Simulation summary

GaF3(01-12) at its fivefold site, reaction Ga(hfac)2* + F* + Hhfac(g) → Ga(hfac)3* + HF(g) at a top Ga atom (originally bonded to 5 F), 2.01 nm² cell by ωB97M-V//r2SCAN+rVV10 (remark: not checked against measurements; a state may be metastable; crowded by its periodic images) -> ΔE_rxn for the ligand-uptake step 0.69 eV